We ran MACE-MPA-0 (machine-learned potential) on Ru2PtAg [P3m1] and found that its elastic constant C44 is 46.22 GPa and its Poisson's ratio (Hill average) is 0.322.

When ZnZrO$_3$ (zinc zirconium oxide) [R3c] is calculated with rigid-ion Morse (force field), the elastic constant C44 is 111.4 GPa, the Poisson's ratio (Hill average) is 0.268, the longitudinal speed of sound in a polycrystal is 7.279 km/s, the transverse speed of sound in a polycrystal is 4.097 km/s and the elastic Debye temperature is 600.6 K.